crystal & symmetry & system & theory & remark & result & measured \\
\hline
tetragonal WSi$_2$ & I4/mmm & neutral V$_{\mathrm{Si}}$ defect, 27-atom supercell at -0.5% (001) epitaxial strain & GGA-PBEsol & - & mean outward relaxation of the nearest neighbours around the defect -0.017 Å; largest displacement of a host atom 0.133 Å & - \\
L12 Ni$_3$Fe & Pm$\bar{3}$m & Zn$_{\mathrm{Fe}}$ defect, 25% Zn-doped & LDA & - & electronic density of states near the Fermi level (within about 0.4 eV) 0.838 states/eV per atom; spin polarization near the Fermi level -45.54 %; total spin moment per cell 14.81 Bohr magnetons; maximum local spin moment 2.716 Bohr magnetons & - \\
PtZnGa$_2$Al$_2$(010) slab & R3m & 6.3 Å thick layer & GGA-PBEsol & - & electronic density of states near the Fermi level (within about 0.2 eV) 0.467 states/eV per atom & - \\
InPb & - & (010) surface slab, ~10 Å slab cut parallel to {110} of the cubic parent structure, with Sn occupying the outermost In sites & GGA-PBEsol & - & mean nearest-neighbor separation 3.151 Å; height difference Δz between the highest and lowest atoms 8.237 Å; nearest-neighbor distance between a substituted site and the rest of the film 3.074 Å & - \\
GaBSb$_2$(11$\bar{2}$0) slab & R3m & 6.0 Å thick layer & GGA-PBEsol & - & surface formation energy 0.48 J m-2 & - \\
zinc-blende AlP & F-43m & - & GGA-PBEsol & - & calculated largest spacing between adjacent energy levels near the Fermi level 1.451 eV; calculated ε(lowest unoccupied) − ε(highest occupied) 1.451 eV & band gap = 2.5 eV (300 K) \\
Ga5AlN6 & P3m1 & O substituting for N (site 3 of 6), 5.56% O & GGA-PBEsol & - & length of lattice vector a 3.180 Å; c lattice constant 15.56 Å; doped-site bond distance d$_{avg}$, averaged over the 4 nearest neighbours 2.022 Å; lattice volume change on a per-atom basis 1.272 % & - \\
PbSbAsO$_6$(11$\bar{2}$0) slab & P312 & 7.8 Å thick layer & GGA-PBE & - & IP 7.21 eV & - \\
CsHClF & Ima2 & - & LAK & - & calculated band-gap energy 5.61 eV & - \\
InGa$_3$Se$_3$S & P3m1 & Zn$_{\mathrm{Ga}}$ defect (next to 1 In and 3 Se), site fraction 1/12 & MACE-MPA-0+D3(BJ) (machine-learned potential) & - & substitution energy E$_{sub}$ 0.53 eV & - \\
Sc2GaN3 & I4/mmm & (110) surface, 6.6 Å film & PET-OMAD-S (machine-learned potential) & - & surface formation energy 1.11 J m-2 & - \\
InAlS$_3$ & R3c & Sn$_{\mathrm{In}}$ defect, site fraction 1/6 & r²SCAN & - & calculated largest spacing between adjacent energy levels near the Fermi level 1.331 eV; calculated ε(lowest unoccupied) − ε(highest occupied) 0.000 eV & - \\
LuFeNiB$_2$C & I$\bar{4}$m2 & - & GGA-PBE & doubtful: it includes the strain energy of another functional's geometry & energy of mixing ΔE$_{mix}$ (reference states: LuNi$_2$B$_2$C and LuFe$_2$B$_2$C, both in space group I4/mmm) 38.81 meV atom⁻¹ & - \\
InGaN$_2$ & P3m1 & neutral V$_{\mathrm{In}}$ defect (site 2 of 3), periodic cell with 36 atoms & r2SCAN+rVV10 & - & total spin moment per cell 3 Bohr magnetons; maximum local spin moment 0.554 Bohr magnetons & - \\
GeGaSbTe$_4$ & R3m & atomically thin sheet, 1L nanosheet & LDA & doubtful & work function φ 5.08 eV & - \\
InBr(010) slab & Cmcm & 12.1 Å thick layer & r²SCAN & - & IP 4.37 eV & - \\
NiO & Fm$\bar{3}$m & neutral Li$_{\mathrm{i}}$ defect, periodic cell with 32 atoms & GGA-PBEsol & doubtful & largest displacement of a host atom 0.264 Å & - \\
Li4Mg2Ag8ZnCd & P2/m & - & LDA & doubtful: it includes the strain energy of another functional's geometry & ΔE$_f$ -0.19 eV/atom & - \\
fluorite-type PbF$_2$(111) slab & - & 3.4 Å thick layer & r²SCAN & - & CBM depth below vacuum 3.03 eV & - \\
HfTa2C3 & I4/mmm & (001) surface, 6.7 Å film & GGA-PBE & - & work function φ 3.61 eV & - \\
AlB$_3$P$_4$ & - & atomically thin sheet & GGA-PBEsol & doubtful: the cell and its end members may not have kept one structure & E$_{mix}$ (reference: BP and AlP sheets of the same type) 196.1 meV atom⁻¹ & - \\
CSi$_3$(11$\bar{2}$0) slab & R3m & 6.7 Å thick layer & WC & - & electronic density of states near the Fermi level (within about 0.2 eV) 0.334 states/eV per atom & - \\
TaNbC2 & Pmma & neutral Nb vacancy, 32-atom cell & GGA-PBEsol & - & electronic density of states near the Fermi level (within about 0.4 eV) 0.435 states/eV per atom & - \\
SnSi$_2$Ge$_3$(11$\bar{2}$0) slab & P3m1 & H-passivated thin film, t = 4.0 Å & PET-OMat-S (machine-learned potential) & - & γ (relative to bulk and molecular H$_2$) 0.151 J m-2 & - \\